First-principles data

Task: estimate the DFT-r2SCAN result for hexagonal ScSn$_{3}$ in P6$_{3}$/mmc.
Answer: volume 24.6 Å³/atom

Task: estimate the HSE03 result for a film with its surfaces parallel to the (100) planes of HfSi (approx. thickness 10 Å, Pt instead of the outermost Hf).
Answer: calculated band gap 0.00 eV

Task: estimate the SevenNet-0 (machine-learned potential) result for Ge-site Si (Si$_{Ge}$) (site 5 of 7) in trigonal Ge$_{7}$C in P3m1 (sublattice concentration 1/28).
Answer: ΔE$_{sub}$ -0.45 eV

Q: What does PW91 give for the trigonal GaAlNAs (11$\bar{2}$0) surface in P3m1 (3.6 Å slab) (remark: doubtful: it includes the strain energy of another functional's geometry)?
A: The surface energy is 0.16 J m-2.